CrNi2Ga2 [Cmmm] by r2SCAN meta-GGA -> energy above competing phases 64 meV/atom, cohesive energy 3.95 eV/atom, states at Fermi level 0.33 per eV per atom
Cu3Ga5P2Se6 [I-43m] by r²SCAN+rVV10 -> net magnetic moment 0.00 μB/atom
LuCuO3(101) surface [P212121, #19] by r²SCAN+U (remark: perhaps lowered by a distortion) -> surface energy 1.24 J/m2
Ba2SmMgN3 [C2/m, #12] by r2SCAN meta-GGA (remark: 4f levels left out) -> theoretical least direct gap 1.34 eV